Calculated properties

rhombohedral BiCsF6(11-20) surface [R-3] was studied in HSE06, as a correction to r²SCAN+rVV10, where its HSE06-calculated ionization energy (IE) equals 11.24 eV and its EA (HSE06, most stable surface) equals 5.93 eV.